First-principles data

r2SCAN predicts that a (010)-oriented KLi2Sb surface [Pmmn] (film 14.0 angstroms in thickness) has a γ_surf of 0.38 J/m².
HSE12 predicts that a (100)-oriented Ta5Mo surface [C2/m] (film 4.9 angstroms in thickness) (remark: doubtful: it includes the strain energy of another functional's geometry) has a γ_surf of 2.79 J/m².
MACE-MPA-0 (machine-learned potential) gives a (010)-oriented FeCr2Se4 surface [C2/m] (film 7.2 angstroms in thickness) a γ_surf of 0.55 J/m².
HSE06 predicts that a (10-10)-oriented Y6GaAs2 surface [P-62m] (film 13.6 angstroms in thickness) (remark: doubtful: it includes the strain energy of another functional's geometry) has a γ_surf of 0.64 J/m².
r2SCAN predicts that a (10-10)-oriented Mg4Rh2Ag3 surface [P-3m1] (film 3.8 angstroms in thickness) has a γ_surf of 1.31 J/m².
MACE-MPA-0 (machine-learned potential) predicts that a (101)-oriented TbCuSb2 surface [P4/nmm] (film 7.8 angstroms in thickness) has a γ_surf of 0.61 J/m².
PET-OMat-S (machine-learned potential) predicts that a (111)-oriented L12 MgPt3 surface (film 6.8 angstroms in thickness) has a γ_surf of 1.45 J/m².
HSE06 gives a (100)-oriented Co3Si surface [I4/mmm] (film 5.3 angstroms in thickness) (remark: doubtful: it includes the strain energy of another functional's geometry) a γ_surf of 1.04 J/m².